First-principles data

Calculations on *CH3CH(CH3)OH → *CH3C(CH3)OH + *H on Ru(0001) predosed with fluorine to 11.8 atoms nm⁻² (1.02 nm² cell) with r2SCAN+rVV10//rev-vdW-DF2 (remark: the same calculation in rev-vdW-DF2 missed its lab check on clean surfaces' barriers; the barrier may be too high, as the path starts above the reactants' lowest state; the barrier may be too low, as DFT didn't follow the whole path) yield a forward activation barrier from the adsorbed reactant of 1.25 eV.
With PBEsol, we obtain for the [1-100]-oriented open step edge on the (0001) face of Ti [P6_3/mmc] (unreconstructed, one layer high, from the vicinal (11-29) surface with terraces 6.5 Å wide, mean of two alternating steps, mean over the Ti atoms with 8 neighbours within 3.41 Å) an outward displacement from the bulk position normal to the vicinal surface of -0.17 angstrom, a mean bond strain with respect to the bulk crystal of -1.8 % and a mean energy of the filled d states (E_F set to zero) of -1.04 eV.
Calculations on a Cl atom (bonded to Ti of the surface) of the adsorbed product of the step BCl3 → BCl2* + Cl* on pristine TiN(100) (coverage 0.86 per nm²) with r2SCAN+rVV10 (remark: the product may have lower forms) yield a r(Cl_ads–Ti_surf) of 2.33 angstrom and a height h above the top non-H atom of the adsorbate-free slab of 2.4 angstrom.
Calculations on one impact of a neutral 25 eV Ar atom on monoclinic HfO2(-111) hydroxylated with 2.3 nm⁻² terminal and 2.3 nm⁻² bridging OH, then with 4.6 nm⁻² of the OH exchanged for Cl (incident along the normal, on a line that passes 0.71 Å from Cl 1.5 Å above the top and 0.86 Å from Hf 0.8 Å below the top, slab at 0 K) with r2SCAN molecular dynamics (remark: not checked against measurements; an atom too slow to escape was removed all the same; one trajectory, not a mean) yield a number of unrestored bonds in the slab between the remaining atoms, after relaxing of 0.00.
Calculations on a Si atom (bonded to H and 3 C) of intact adsorbed SiHMe3 on surface-hydroxylated m-ZrO2(-111) (4.5 OH_br/nm²) (coverage 0.75 per nm²) with r2SCAN ΔSCF on r2SCAN+rVV10 geometries (remark: not checked against measurements) yield a core-level Si 2p3/2 binding-energy shift (relative to Si bonded to H and 3 C in gaseous SiHMe3) of -0.52 eV, an initial-state part of the Si 2p3/2 shift (relative to Si bonded to H and 3 C in gaseous SiHMe3) of 0.67 eV and a final-state (screening) part of the Si 2p3/2 shift (relative to Si bonded to H and 3 C in gaseous SiHMe3) of -1.19 eV.
Calculations on the etch step SF6(g) → 2 F (each on 1 In) + SF4 (near the surface, with no covalent bond to it) (SF6 breaking its S-F bond) on pristine InP(110) surface (1.47 nm² cell) with rev-vdW-DF2//r2SCAN+rVV10 (remark: not checked against measurements; a spin crossing wasn't calculated; its electronic state is in doubt) yield an E_a,rev of 1.45 eV.
Calculations on the rupture of the Si–N linkage upon HF2⁻ attack on Si(OH)3–NH2 (a molecular model of silicon nitride) in aqueous media (4 further explicit waters, etchant at 1 mol/L, associative path) with PBE0-D3(BJ)/SMD//B3LYP-D4 (remark: this method missed its lab check) yield a complexation free energy at 25 °C (reactant complex minus separated reactants) of -6.5 kJ/mol, a Gibbs free energy of the first transition state (Si-F bond formation) relative to the separated reactants at 25 °C of 23.5 kJ/mol, a ΔG(separated reactants → intermediate adduct) at 25 °C of -30.7 kJ/mol, a Gibbs energy of the Si–N cleavage transition state (TS2) at 25 °C measured from the reactants at infinite separation of -12.4 kJ/mol and a ΔG of the product complex vs. separated reactants (25 °C) of -40.8 kJ/mol.
Calculations on the aqueous cleavage of the Si-O bond of Si(OH)3-OB(OH)2 (a cluster model of borosilicate glass) by HF with HCl (3 further explicit waters, etchant at 1 mol/L, its parts already together, associative path) with LC-ωPBE-D3(BJ)/SMD//B3LYP-D4 (remark: this method missed its lab check) yield a ΔG of the product complex vs. separated reactants (25 °C) of 4.7 kJ/mol.
Calculations on an O atom (bonded to 3 In and 1 Ga; 3.74 Å from the defect) at an O vacancy holding two H (charge 0; as two H on metals; the missing O was bonded to 2 Ga and 1 Zn; nearest metals Zn at 1.7 Å, Ga at 1.9 Å, Ga at 2.1 Å, Ga at 3.1 Å and Zn at 3.3 Å) in amorphous In-Ga-Zn oxide (In:Ga:Zn = 1:2:1) with HSE06 on r2SCAN geometries (remark: such values missed their lab check; a learned potential made the glass) yield a ¹⁷O quadrupolar coupling constant C_Q of 1.71 MHz.
Calculations on a Ga atom (neighbours O at 1.78, 1.79 and 1.83 Å; H at 1.70 Å; nearest metal Ga at 2.90 Å; 1.7 Å from the defect) at an O vacancy holding one H (charge +1; as H on metal; the missing O was bonded to 2 Ga and 1 Zn; nearest metals Ga at 2.0 Å, Ga at 2.0 Å, Zn at 2.6 Å, Ga at 3.1 Å and Ga at 3.3 Å) in amorphous Ga-Zn oxide (Ga:Zn = 5:1) with LAK on r2SCAN geometries (remark: such values missed their lab check; a learned potential made the glass) yield a ⁷¹Ga NMR quadrupolar coupling parameter C_Q of 23.6 MHz and an asymmetry parameter of the nuclear quadrupole interaction of 0.20.
Calculations on CH3CH2I(ads) on Rh(111) at a preadsorbed hfac coverage of 1.3 nm⁻² (1.57 nm² cell, hfac: hexafluoroacetylacetonate) with rev-vdW-DF2 yield a shortest I–Rh bond length between adsorbate and surface of 2.65 angstrom, a r_max(C–H), adsorbate-internal bonds of 1.11 angstrom, a C–C bond distance in the adsorbate of 1.50 angstrom and a C–I bond distance in the adsorbate of 2.26 angstrom.
With r2SCAN, we obtain for a regular As-As bond with added H and OH near the interface of Al2O3 on As-terminated In0.5Ga0.5As(001) (1.2 Å into the In0.5Ga0.5As from interface 1, the upper As-terminated (001) face of In0.5Ga0.5As against Al2O3) (remark: one site in one model; a lower structure may be missing; includes a wider rearrangement of the stack; not checked against measurements) a binding energy (positive if bound) relative to a free H atom and a free OH radical (charge 0 before and after) of 6.59 eV, a binding energy (positive if bound) relative to a free H atom and a free OH radical (Fermi level at the VBM of In0.5Ga0.5As) of 6.59 eV, a binding energy (positive if bound) relative to a free H atom and a free OH radical (Fermi level at mid-gap of In0.5Ga0.5As) of 6.59 eV and a binding energy (positive if bound) relative to a free H atom and a free OH radical (Fermi level at the CBM of In0.5Ga0.5As) of 6.59 eV.
With r2SCAN, we obtain for HfSi2 [Cmcm] (C49 structure, axes c < a < b, in shear on (010) along [100], other stresses relaxed) a d(Hf–Si) of the most stretched bond at shear strain γ = 17.5% of 3.407 angstrom, a d(Hf–Si) of the most stretched bond at shear strain γ = 21% of 3.529 angstrom and a d(Hf–Si) of the most stretched bond at shear strain γ = 22.8% of 3.595 angstrom.
Calculations on the beryllium-phosphorus pair (Be_Si–P_C) in 4H-SiC (in its lowest form at each charge) with HSEsol (remark: not checked against measurements) yield a P_min (q = -1, E_F at VBM), lowest principal value of the elastic dipole tensor P_ij (P > 0 for expansion) of 11.3 eV, an intermediate principal value of the force dipole tensor (elastic dipole, positive for dilation of the crystal) in the -1 charge state, E_F at the valence band top of 12.2 eV and a largest elastic dipole eigenvalue at charge -1, Fermi energy at the valence-band maximum (positive if the lattice expands) of 16.3 eV.
With HSE06, we obtain for the calcium-vacancy pair (Ca_Ga–V_O) in β-Ga2O3 [C2/m] (charge +2, spin 1/2, on the Ga site with 4 O at a mean 1.84 Å and the O site with 3 Ga at a mean 1.91 Å, about C1 symmetry, nucleus: Ca with 5 O at 2.10 to 2.71 Å, part of the defect, 2.34 Å from the atom with the most spin) (remark: the isotropic part lacks core polarization) an isotropic ⁴³Ca hyperfine coupling a of 3.07 MHz and an anisotropic ⁴³Ca hyperfine constant b (A∥ = a + 2b) of -0.16 MHz.
With PBEsol, we obtain for the band of the bend of OH bonded to Si (mixed with the Si-O stretch of OH bonded to Si; motion of the slab's own bonds; the 3rd highest in wavenumber of 3 such; 3 modes per cell) at the reacting site after the step O-H* + RuCpEt(CO)2 → O-Ru(C5H5)(CO)2* + C2H6 on α-cristobalite SiO2(101) with a single-silanol density of 4.9 nm⁻² (1.6 nm² cell) (remark: not checked against measurements; the product may have lower forms) an IR intensity per cell with the field normal to the surface of 8.3 km/mol.
Calculations on the reaction chd* → cyclo[CH2CHCHCHCHCH]* + H* on Al/Ru-terminated RuAl(110) (chd: 1,3-cyclohexadiene) with harmonic transition-state theory on r2SCAN+rVV10//rev-vdW-DF2 (remark: the same calculation in rev-vdW-DF2 missed its lab check on barriers; the slab's lower magnetic state isn't used) yield a base-10 logarithm of the forward reaction rate constant in s⁻¹ at 200 °C of 13.0, a base-10 logarithm of the forward reaction rate constant in s⁻¹ at 300 °C of 13.1, a base-10 logarithm of the forward reaction rate constant in s⁻¹ at 400 °C of 13.1, a log10 of the reverse rate constant in s⁻¹ at 300 °C, per site at unit coverages of 6.5 and a log10 of the reaction probability per gas-surface collision at 300 °C of 0.0.
With r2SCAN ΔSCF, we obtain for an O atom (bonded to 2 Zr at 2.13 to 2.23 Å and 2 Hf at 2.16 to 2.23 Å; 2.8 Å from the defect's centre; 4.1 Å into the orthorhombic Hf0.5Zr0.5O2 from the electrode's outer plane that the polarization points towards) at interstitial F (2.5 Å into the orthorhombic Hf0.5Zr0.5O2 from the electrode's outer plane that the polarization points towards) in a stack of W(001)/Hf0.5Zr0.5O2 (orthorhombic)/W(001) + 6.0 O/nm² (remark: atoms' shifts narrowly missed their lab check; one small model of the interface; the stack has a lower, rebuilt form; includes a wider rearrangement of the stack; the shift's zero is unsure by a few tenths of an eV) a ΔBE O 1s vs. the mean reference line at 3 to 5.5 Å from the metal in pristine o-Hf0.5Zr0.5O2 of 0.24 eV.
With TASK, we obtain for interstitial C near SiO2 on the (0001)/(000-1) faces of 4H-SiC, model 3 (4.9 Å into the amorphous SiO2 from interface 1, the Si face, (0001), of 4H-SiC against SiO2, bonded to 1 O + 1 Si at charge +2, bonded to 1 O + 2 Si at charge -1) (remark: one site in one model; one charge is only metastable; includes a wider rearrangement of the stack; the same calculation in HSE06 missed its lab check) a defect level (+1/0) above E_V of 4H-SiC of -0.44 eV.
With r2SCAN on HSE06 geometries, we obtain for the aluminum-oxygen pair (Al_Y–O_i) in cubic Y2O3 [Ia-3] (charge +1, spin 1/2, on the Y site with 6 O at a mean 2.28 Å, about C1 symmetry, nucleus: O with 1 Al at 1.94 Å and 3 Y at 2.33 to 2.51 Å, 3.04 Å from the atom with the most spin) (remark: this charge is never the stable one) a C_Q(¹⁷O) of -1.94 MHz and an atomic spin population (Voronoi partitioning) of 0.022 electrons.
With HSE06 on r2SCAN geometries, we obtain for an O atom (bonded to 1 In, 1 Ga and 1 Zn; to 1 In and 2 Zn without the defect; 1.63 Å from the defect) at interstitial H (charge -1; as a hydroxyl; nearest metals Zn at 2.3 Å, In at 2.6 Å, Ga at 2.8 Å, In at 2.9 Å and Zn at 3.0 Å) in amorphous phase of In-Ga-Zn-O with 5:1:3 cation stoichiometry (remark: such values missed their lab check; a learned potential made the glass; it may ionize in a larger cell; metals trap two of the electrons, and in HSE06 such forms are almost never as stable as charge +1; the sign means little, as η is near 1) a ¹⁷O quadrupolar coupling constant C_Q of 2.38 MHz.
With optB88-vdW on rev-vdW-DF2 geometries, we obtain for an ordered monolayer of the silanetriol C11H24O3Si (O-H* + R-Si(OH)3 → O-Si(OH)2R* + H2O, R = undec-10-enyl) on hydroxylated α-Al2O3(0001), with 15.3 bridging OH per nm² (3.41 molecules per nm², 2 per cell) (remark: this kind of calculation missed its lab check; such changes were mostly too negative; the silanes aren't cross-linked) a change in work function after coating, taken as the vacuum-level step with band bending neglected of 1.85 eV.
With RPBE//rev-vdW-DF2, we obtain for C2H5 on Cp-precovered Mo(110) (2.3 Cp/nm²) (1.75 nm² cell) (remark: the same calculation in rev-vdW-DF2 missed its lab check on clean surfaces; the clean surface's cell may differ in width) a change in adsorption energy relative to the clean surface (positive = weaker binding) of 0.42 eV.
With r2SCAN+rVV10, we obtain for the etch step *Sn + *OH + HBr(g) → *Sn-Br + H2O(g) (HBr turning OH into H2O) on hydroxylated rutile SnO2(110), with 4.7 terminal OH and 4.7 bridging OH per nm² (1.29 nm² cell) (remark: may be too low, as electrons may enter the slab's coarsely sampled conduction band; sensitive to the slab's thickness; the saddle covers only a later part of the step) a zero-point correction to the activation barrier (from the start of the path) of 0.03 eV.
Calculations on Mo(CO)6 on the hydroxylated (111) surface of cubic bixbyite In2O3, 3.4 bridging OH nm⁻² (coverage 0.56 per nm², intact) with ωB97M-V//r2SCAN+rVV10 (remark: not checked against measurements) yield an energy of adsorption, negative when adsorption is favorable of -0.78 eV.
With rev-vdW-DF2, we obtain for cyclo[C(CH2CH3)(SiI)CHCHCHCH]* → cyclo[C(CH2CH3)(Si)CHCHCHCH]* + I* on the Ni/Si-terminated NiSi(010) surface (axes b < a < c) (remark: the saddle has no imaginary mode on a rigid slab) a transition-state Si–I bond length for the bond being broken of 2.86 angstrom, a q_Bader(ads) at the TS of -1.24 e and a zero-point energy correction to the forward activation energy of -0.01 eV.
Calculations on the band of the antisymmetric C-H stretch of CH3 bonded to Si (4 modes per cell) at the reacting site after the step SiMe3* → SiMe2* + Me* (earlier: SiMe3(NMe2) dissociates at its bond to NMe2) on bare Ir(111) surface (1.0 nm² cell) with r2SCAN+rVV10 (remark: such values missed their lab check in r2SCAN+rVV10; the product may have lower forms) yield a harmonic vibrational frequency of the band's lowest mode of 3051 1/cm and a highest harmonic normal-mode frequency within the band of 3075 1/cm.
With r2SCAN, we obtain for an O atom (of a hydroxyl; neighbours Ga at 1.99 Å (which has 5 O), Ga at 2.04 Å (6 O); H at 0.984 Å; 0.98 Å from the defect) at interstitial H (charge -1; as a hydroxyl; nearest metals Zn at 2.4 Å, Ga at 2.4 Å, Ga at 2.5 Å, Ga at 2.7 Å and In at 2.9 Å) in amorphous phase of In-Ga-Zn-O with 3:2:1 cation stoichiometry (remark: such values missed their lab check; a learned potential made the glass; metals trap two of the electrons, and in HSE06 such forms are almost never as stable as charge +1; includes a lasting rearrangement of the glass) a ¹⁷O quadrupolar coupling constant C_Q of -5.52 MHz and an asymmetry parameter of the nuclear quadrupole interaction of 0.51.
With r2SCAN+rVV10, we obtain for a 3-atom Ni cluster on Si(111), with one H on each top Si atom (lowest form found, including any reaction with the surface) (remark: this method missed its lab check; an atom lies within the surface; includes the cost of raising sunken adatoms to the surface; it reacts with the surface, and a lower structure may well be missing) a cluster binding energy per atom vs. separated adatoms on the surface (positive = bound) of 0.12 eV.
Calculations on P replacing Mo at the coincidence heterointerface of the tetragonal polymorph of MoSi2, (110) face, and the N-terminated (111) face of TiN (substituting on the most open Mo site, one solute atom per 0.71 nm², matched at 4:9 surface cells, rotated by 0.1°, TiN strained by 0.9% and 0.6%) with r2SCAN (remark: not checked against measurements; an idealized interface, with no sites tried inside the TiN) yield an energy change on moving the solute from a substitutional site in bulk MoSi2 to the segregation site of -2.15 eV.
With r2SCAN, we obtain for a Ga atom (bonded to 4 O; 2.95 Å from the defect) at an O vacancy (charge +2; the missing O was bonded to 3 In; nearest metals In at 2.4 Å, In at 2.6 Å, In at 2.8 Å, In at 2.8 Å and Ga at 2.9 Å) in amorphous indium gallium oxide with an atomic In:Ga ratio of 3:1 (remark: such values missed their lab check; a learned potential made the glass) a ⁷¹Ga NMR quadrupolar coupling parameter C_Q of 8.0 MHz and an asymmetry parameter of the nuclear quadrupole interaction of 0.65.
Calculations on the aqueous cleavage of the Ge-Ge bond of Ge(OH)2-Ge on an edge of a ten-atom cage cut from germanium and capped with H, as on a (100) face (a cluster model of germanium) by water (3 further explicit waters, in pure water, an alternative to the lowest path found, direct path with no adduct) with PBE0-D3(BJ)/SMD//B3LYP-D4 (remark: this method missed its lab check; ωB97M-V's barriers for Ge and SiGe are far above those from measured etch rates) yield a largest free energy barrier at 25 °C measured from the reactants or any preceding minimum of 124.4 kJ/mol.